r²SCAN run on Er₅Pd₂Au in #63 (remark: 4f moments left out) finished: magnetization M = 0.00 Bohr magnetons per atom
r2SCAN+rVV10 run on Bi₂₃MoAs₈Te₂₄ in #8 finished: magnetization M = 0.05 Bohr magnetons per atom
r2SCAN+rVV10 run on Ca₃BiI₃ in #11 finished: magnetization M = 0.00 Bohr magnetons per atom
r²SCAN run on Ca₂ThO₃ in #194 finished: magnetization M = 0.00 Bohr magnetons per atom
GGA-PBEsol run on Hf₄Ge₂Si₄SbTe in #38 finished: magnetization M = 0.00 Bohr magnetons per atom
r²SCAN run on Sc7Ti22TaW3N33 in Cm finished: magnetization M = 0.00 Bohr magnetons per atom
r²SCAN run on Ce₃Co₁₁B₄ in #191 (remark: the magnetic order is undecided) finished: magnetization M = 0.41 Bohr magnetons per atom; vs observed: saturation moment per atom 0.271 μB (20 K, neutron diffraction)
r²SCAN run on Mg₃₈TeSe₃₁S₆ in #174 finished: magnetization M = 0.00 Bohr magnetons per atom
r²SCAN run on BiMo₂O₇ in #13 finished: magnetization M = 0.00 Bohr magnetons per atom
r²SCAN run on IrPd₁₂Pt₁₂Cu₇ in #221 finished: magnetization M = 0.00 Bohr magnetons per atom
r²SCAN run on CoNi₂Pt in #123 finished: magnetization M = 1.01 Bohr magnetons per atom
r²SCAN run on Ba₃AlO₅ in #140 finished: magnetization M = 0.11 Bohr magnetons per atom
r2SCAN+rVV10 run on Sc₅Ti₃N₈ in #166 finished: magnetization M = 0.00 Bohr magnetons per atom
r²SCAN run on Li2Sr4MgZn3Ga2N8 in P1 finished: magnetization M = 0.00 Bohr magnetons per atom
r2SCAN+U+rVV10 run on VF4 in C2/c finished: magnetization M = 0.00 Bohr magnetons per atom
r²SCAN run on Cu₆HfWTe₄Se₄ in #216 finished: magnetization M = 0.00 Bohr magnetons per atom
r²SCAN run on CuNb2O6 in Pbcn (remark: the magnetic order is undecided) finished: magnetization M = 0.11 Bohr magnetons per atom
HSE run on ZnBeGeSiN₄ in #31 finished: magnetization M = 0.00 Bohr magnetons per atom
r²SCAN run on Ba₆Mg₁₁F₃₄ in #2 finished: magnetization M = 0.00 Bohr magnetons per atom
r²SCAN run on ScPd₄Cd₃ in #139 finished: magnetization M = 0.00 Bohr magnetons per atom
r²SCAN run on ThMnRh₂ in #225 finished: magnetization M = 1.16 Bohr magnetons per atom
r²SCAN run on Co2O(PO4) in I41/amd finished: magnetization M = 0.00 Bohr magnetons per atom
r²SCAN run on Ca₂Bi₂O₇ in #227 (remark: the magnetic order is undecided) finished: magnetization M = 0.01 Bohr magnetons per atom
r2SCAN+rVV10 run on Os₂Si in #164 finished: magnetization M = 0.00 Bohr magnetons per atom